compound, space group, theory, volume-normalized absorption cross section of a small nanosphere in water (400–700 nm) [μm²/μm³], volume-normalized absorption cross section of a small nanosphere in water (700–1350 nm) [μm²/μm³]
Nb2BN, Cmcm, r²SCAN, 12, 5.7
Ba2ScPd3As4, P-4m2, r²SCAN, 15, 11
Sc3Au4In, P4/mmm, r²SCAN, 21, 7.2
NbCoRuIn, F-43m, r²SCAN, 6.3, 3.1
PtSn5, I4/mcm, r²SCAN, 9.9, 2.7
CaAu4Al3, P4/mmm, r²SCAN, 17, 2.6
Y2NiRh2Si3, Amm2, r²SCAN, 22, 6.0
Nb3RhN, Cmcm, r²SCAN, 12, 3.8
ordered SrCu3Ga0.5Al0.5, R-3m, r²SCAN, 30, 4.5
ZrTaNb14, Cmmm, r²SCAN, 14, 3.9
Ba2Pd6InGe, C2/m, r²SCAN, 18, 6.9
ZrPd5, C2/m, r²SCAN, 11, 4.4